(11-20) rhombohedral bismuth surface (R-3m, rhombohedral), 11.5 Å thin film | DFT-LDA (remark: doubtful) | density of states within about 0.2 eV of the Fermi energy: 0.130 states/eV per atom
Al2Cu (P2/m), (001) surface, 6.5 Å film | GGA-PBEsol | density of states within about 0.2 eV of the Fermi energy: 0.397 states/eV per atom